Calculated properties

[PBEsol on r2SCAN+rVV10 geometries] Ba-substituted perovskite SrTiO3 (4 Ba on Sr sites per 8 formula units), one quasi-random cell, (001) film at +3% biaxial strain, space group Ama2, pseudocubic axes a ≤ b (remark: this method missed its lab check; for one orientation of the dopants): ion-clamped dielectric constant in the a direction = 5.40, high-frequency dielectric constant along b = 5.40, ε_∞ (E ∥ c) = 6.00
[PBEsol] LaAlO3 with the perovskite structure, (110) film at -2% biaxial strain, space group Imma, pseudocubic axes a ≤ b (remark: the same calculation in PBEsol on the r2SCAN+rVV10 structure missed its lab check): ion-clamped dielectric constant in the a direction = 4.81, high-frequency dielectric constant along b = 4.81, ε_∞ (E ∥ c) = 4.72
[LDA] superlattice built from repeated rutile TiO2/GeO2 (001) bilayers, P21/c phase, 2/1 cation-layer periodicity, no external stress, ideal rutile frame with a ≤ b (remark: the same calculation in PBEsol on the r2SCAN+rVV10 structure missed its lab check; its symmetry isn't settled): ion-clamped dielectric constant in the a direction = 6.26, high-frequency dielectric constant along b = 6.27, ε_∞ (E ∥ c) = 7.33
[PBEsol on r2SCAN+rVV10 geometries] Ba-doped Sr3Ti2O7 (Ruddlesden-Popper phase, 2 Sr replaced per 2 formula units), lowest arrangement found, stress-free, space group I4/mmm, the ideal Ruddlesden-Popper cell's axes a ≤ b (remark: this method missed its lab check): ion-clamped dielectric constant in the a direction = 5.67, high-frequency dielectric constant along b = 5.67, ε_∞ (E ∥ c) = 5.32
[PBEsol on r2SCAN+rVV10 geometries] LaLuO3 with the perovskite structure, P21/m phase, (001) film, biaxial strain of +2%, a ≤ b in pseudocubic notation (remark: this method missed its lab check): ion-clamped dielectric constant in the a direction = 4.70, high-frequency dielectric constant along b = 4.51, ε_∞ (E ∥ c) = 4.67
[PBEsol] Ruddlesden-Popper form of Sr5Ti4O13, (001) film at +2% biaxial strain, space group Cmc21, the ideal Ruddlesden-Popper cell's axes a ≤ b (remark: the same calculation in PBEsol on the r2SCAN+rVV10 structure missed its lab check): ion-clamped dielectric constant in the a direction = 5.46, high-frequency dielectric constant along b = 5.46, ε_∞ (E ∥ c) = 5.55
[PBEsol on r2SCAN+rVV10 geometries] superlattice built from repeated rutile TiO2/HfO2 (100) bilayers, 2 and 1 cation planes in turn, stress-free, space group Pnn2, the ideal rutile cell's axes (remark: this method missed its lab check; the rutile cell can't hold a distortion that may lower it): ion-clamped dielectric constant in the a direction = 6.18, high-frequency dielectric constant along b = 6.26, ε_∞ (E ∥ c) = 6.82
[LDA] Sn-substituted rutile TiO2 (1 Sn_Ti per 8-f.u. cell), pseudomorphic (110) film on MoO2, Cm symmetry, referred to the ideal rutile axes with a ≤ b (remark: the same calculation in PBEsol on the r2SCAN+rVV10 structure missed its lab check): ion-clamped dielectric constant in the a direction = 6.18, high-frequency dielectric constant along b = 6.18, ε_∞ (E ∥ c) = 7.60
[PBEsol] (Y, Al) co-substituted perovskite SrTiO3 (3 Y on Sr sites and 3 Al on Ti sites per 8 formula units), single quasirandom supercell with P1 symmetry at zero stress, pseudocubic axes a, b, c from shortest to longest (remark: the same calculation in PBEsol on the r2SCAN+rVV10 structure missed its lab check): ion-clamped dielectric constant in the a direction = 5.39, high-frequency dielectric constant along b = 5.39, ε_∞ (E ∥ c) = 5.32
[LDA] rutile-structured TiO2 with 2 indium substituted for titanium and 1 missing oxygen atom per 12 formula units, zero-stress geometry in Pm, lowest-energy atomic arrangement found, directions of the perfect rutile cell, taking a ≤ b (remark: the same calculation in PBEsol on the r2SCAN+rVV10 structure missed its lab check; the rutile cell can't hold a distortion that may lower it): ion-clamped dielectric constant in the a direction = 6.23, high-frequency dielectric constant along b = 6.23, ε_∞ (E ∥ c) = 6.96
[LDA] (001)-oriented SrTiO3/BaZrO3 perovskite superlattice, 3 and 1 cation planes in turn, stress-free, space group Pc, pseudocubic axes a ≤ b (remark: the same calculation in PBEsol on the r2SCAN+rVV10 structure missed its lab check): ion-clamped dielectric constant in the a direction = 5.63, high-frequency dielectric constant along b = 5.63, ε_∞ (E ∥ c) = 5.81
[PBEsol] anatase TiO2 with 1 Sc for Ti and 1 F for O in 8 formula units, lowest arrangement found, stress-free, space group Cmm2, the ideal anatase cell's axes a ≤ b (remark: the same calculation in PBEsol on the r2SCAN+rVV10 structure missed its lab check): ion-clamped dielectric constant in the a direction = 5.90, high-frequency dielectric constant along b = 6.36, ε_∞ (E ∥ c) = 5.77
[PBEsol on r2SCAN+rVV10 geometries] SrTiO3 with the perovskite structure, (111) film clamped to the lattice of BaSnO3, space group Cc, pseudocubic axes a ≤ b ≤ c (remark: this method missed its lab check): ion-clamped dielectric constant in the a direction = 5.25, high-frequency dielectric constant along b = 5.36, ε_∞ (E ∥ c) = 5.37
[PBEsol] (110)-oriented SrTiO3/SrHfO3 perovskite superlattice, alternating 1 and 1 cation layers, zero stress, space group P21, pseudocubic axes with a ≤ b (remark: the same calculation in PBEsol on the r2SCAN+rVV10 structure missed its lab check): ion-clamped dielectric constant in the a direction = 5.06, high-frequency dielectric constant along b = 5.08, ε_∞ (E ∥ c) = 4.76
[PBEsol on r2SCAN+rVV10 geometries] perovskite SrHfO3 with 2 Nb for Hf and 1 Sr vacancy in 8 formula units, lowest arrangement found, stress-free, space group P1, pseudocubic axes a ≤ b ≤ c (remark: this method missed its lab check): ion-clamped dielectric constant in the a direction = 4.69, high-frequency dielectric constant along b = 4.67, ε_∞ (E ∥ c) = 4.73
[LDA] superlattice built from repeated rutile TiO2/SiO2 (001) bilayers, C2/m phase, 7/1 cation-layer periodicity, no external stress, ideal rutile frame with a ≤ b (remark: the same calculation in PBEsol on the r2SCAN+rVV10 structure missed its lab check): ion-clamped dielectric constant in the a direction = 6.85, high-frequency dielectric constant along b = 6.85, ε_∞ (E ∥ c) = 8.12
[PBEsol] rutile-type TiO2, (001) film strained 25% of the way to the lattice of SnO2, space group I212121, the ideal rutile cell's axes a ≤ b (remark: the same calculation in PBEsol on the r2SCAN+rVV10 structure missed its lab check; its symmetry isn't settled): ion-clamped dielectric constant in the a direction = 7.03, high-frequency dielectric constant along b = 7.03, ε_∞ (E ∥ c) = 8.71
[LDA] Hf-substituted rutile TiO2 (1 Hf_Ti per 8-f.u. cell), epitaxial (001) film, 0% misfit strain, C2/m phase, ideal rutile frame with a ≤ b (remark: the same calculation in PBEsol on the r2SCAN+rVV10 structure missed its lab check): ion-clamped dielectric constant in the a direction = 6.90, high-frequency dielectric constant along b = 6.90, ε_∞ (E ∥ c) = 8.19
[PBEsol on r2SCAN+rVV10 geometries] perovskite SrTiO3 with 1 Zr for Ti in 4 formula units, stress-free, space group P1, pseudocubic axes a ≤ b ≤ c (remark: this method missed its lab check; its symmetry isn't settled): ion-clamped dielectric constant in the a direction = 5.68, high-frequency dielectric constant along b = 5.68, ε_∞ (E ∥ c) = 5.51
[PBEsol on r2SCAN+rVV10 geometries] superlattice built from repeated rutile TiO2/SiO2 (110) bilayers, 2 and 2 cation planes in turn, stress-free, space group Pmma, the ideal rutile cell's axes a ≤ b (remark: this method missed its lab check): ion-clamped dielectric constant in the a direction = 5.31, high-frequency dielectric constant along b = 5.31, ε_∞ (E ∥ c) = 6.45
[PBEsol] (001)-oriented SrTiO3/SrSnO3 perovskite superlattice, alternating 1 and 1 cation layers, zero stress, space group P1, pseudocubic axes with a ≤ b (remark: the same calculation in PBEsol on the r2SCAN+rVV10 structure missed its lab check; its symmetry isn't settled): ion-clamped dielectric constant in the a direction = 5.06, high-frequency dielectric constant along b = 5.09, ε_∞ (E ∥ c) = 5.04
[PBEsol] rutile-type TiO2, (001) film strained to 25% of the lattice mismatch with RuO2, space group P42/mnm, ideal rutile axes with a ≤ b (remark: the same calculation in PBEsol on the r2SCAN+rVV10 structure missed its lab check): ion-clamped dielectric constant in the a direction = 7.43, high-frequency dielectric constant along b = 7.43, ε_∞ (E ∥ c) = 8.81
[PBEsol] rutile TiO2 with 1 Al for Ti and 1 Cl for O in 8 formula units, lowest arrangement found, stress-free, space group Cm, the ideal rutile cell's axes a ≤ b (remark: the same calculation in PBEsol on the r2SCAN+rVV10 structure missed its lab check): ion-clamped dielectric constant in the a direction = 6.11, high-frequency dielectric constant along b = 6.11, ε_∞ (E ∥ c) = 7.28
[PBEsol] BaSnO3 with the perovskite structure, (110) film at +2% biaxial strain, space group Ibam, pseudocubic axes a ≤ b (remark: the same calculation in PBEsol on the r2SCAN+rVV10 structure missed its lab check; its symmetry isn't settled; the gap is narrow, which makes responses unsure): ion-clamped dielectric constant in the a direction = 5.22, high-frequency dielectric constant along b = 5.22, ε_∞ (E ∥ c) = 5.26